Computed values

PBEsol predicts that Al3 O6 Sc1 (space group R-3, rhombohedral) has a Hill-averaged shear modulus GH of 109.8 GPa, an E_VRH of 273.7 GPa, a stiffness matrix element C11 of 396.1 GPa, a stiffness matrix element C12 of 110.5 GPa and a stiffness matrix element C13 of 79.59 GPa. MS2 predicts that Ag1 Mo1 (space group Cmme, orthorhombic) has an electronic density of states near the Fermi level (within about 0.2 eV) of 0.579 states/eV per atom and a ⟨vF⟩ of 5.767 10⁵ m/s. PBE gives Ca1 O3 Ti1 (space group Pm-3m, cubic) (using the PbTiO3 cell parameters) a mean distance to the closest neighbouring atom of 2.149 Å and an average Ca-site bond length (12 nearest neighbors) of 2.806 Å. LDA+U predicts that Se2 Te2 V1 W1 (space group P-6m2, hexagonal) (magnetic ordering: ferromagnetic) has a computed energy band gap of 0.0 eV.